Simulation summary

WC run on L12 Ag3In, (311) slab, 7.5 Å thick layer finished: electron work function = 4.18 eV
r2SCAN run on InGaTe2, Zn substitutional on In in a sheet, 1 in every 9 substituted (remark: doubtful) finished: electron work function = 5.43 eV